DFT results

Crystal, Space group, Case, lab value, Theory, Remark, Result
Cd₄PbS₃Te₂, Cm, constrained to the Cd₄HgS₃Te₂ lattice, -, r²SCAN, doubtful, directional harmonic mean hole mass ⟨1/mh*⟩⁻¹ 1.143 m0
ordered Cd₀.₆₂₅Hg₀.₃₇₅S, P3m1, -0.8% biaxial strain parallel to (112̄0), -, r²SCAN, -, directional harmonic mean hole mass ⟨1/mh*⟩⁻¹ 0.315 m0; total energy per atom referenced to zero strain 0.866 meV per atom; ⟨σ∥⟩ (tension positive) -0.585 GPa
ordered GeSe₀.₂₅Te₀.₇₅, Pm, -, -, LDA, -, directional harmonic mean hole mass ⟨1/mh*⟩⁻¹ 0.167 m0
ScGeBiTe₄, -, "isolated sheet, biaxially strained in plane by +0.75%", -, LDA, -, directional harmonic mean hole mass ⟨1/mh*⟩⁻¹ 0.513 m0
NaAlSe2, I-42d, -0.8% uniaxial strain along [110], -, r²SCAN, -, directional harmonic mean hole mass ⟨1/mh*⟩⁻¹ 0.640 m0; total energy per atom referenced to zero strain 0.061 meV per atom; uniaxial stress (tension positive) -0.092 GPa
Sc₃YSe₃S₃, R3, -, -, GGA-PBEsol, -, directional harmonic mean hole mass ⟨1/mh*⟩⁻¹ 0.474 m0
Pb₇STe₆, C2/m, +1% biaxial strain parallel to (001), -, GGA-PBEsol, doubtful, directional harmonic mean hole mass ⟨1/mh*⟩⁻¹ 0.108 m0
La2CdZnAs2O2, P-4m2, -, -, GGA-PBEsol, -, directional harmonic mean hole mass ⟨1/mh*⟩⁻¹ 0.307 m0; G_VRH 37.37 GPa; Hill Young's modulus EH 95.75 GPa; c11 164.4 GPa; c12 40.54 GPa
MgPb₄SSe₄, I4/m, -, -, AM05, -, directional harmonic mean hole mass ⟨1/mh*⟩⁻¹ 0.208 m0
P, R3̄m, -, "P (black phosphorus, Cmce): hole mass = 0.166 m_e (single crystal, cyclotron mass, field perpendicular to bc plane, 10.4 meV, cyclotron resonance)", r²SCAN+D3(BJ), -, directional harmonic mean hole mass ⟨1/mh*⟩⁻¹ 1.626 m0
MgCd₂Zn₄Te₇, R3m, -0.75% biaxial strain parallel to (0001), -, GGA-PBEsol, -, directional harmonic mean hole mass ⟨1/mh*⟩⁻¹ 0.236 m0; total energy per atom referenced to zero strain 1.025 meV per atom; ⟨σ∥⟩ (tension positive) -0.634 GPa
C₅H₄N₂O₃S₂, P1̄, -1.2% biaxial strain parallel to (001), -, r²SCAN, -, directional harmonic mean hole mass ⟨1/mh*⟩⁻¹ 1.796 m0
tetragonal tungsten bronze K₂LaNb₅O₁₅, P4/mbm, -3.6% biaxial strain parallel to (001), -, BEEF-vdW, -, directional harmonic mean hole mass ⟨1/mh*⟩⁻¹ 3.216 m0; total energy per atom referenced to zero strain 40.33 meV per atom; ⟨σ∥⟩ (tension positive) -13.22 GPa
NaMgYI6, P312, -, -, GGA-PBEsol, -, directional harmonic mean hole mass ⟨1/mh*⟩⁻¹ 0.891 m0; G_VRH 6.87 GPa; Hill Young's modulus EH 17.92 GPa; c11 30.07 GPa; c12 13.71 GPa
Al₂TaNbO₈, Cm, -, -, revTPSS, -, directional harmonic mean hole mass ⟨1/mh*⟩⁻¹ 2.713 m0
C₃Se₂, Cmce, constrained to the C₃S₂ lattice, -, r²SCAN, -, directional harmonic mean hole mass ⟨1/mh*⟩⁻¹ 0.524 m0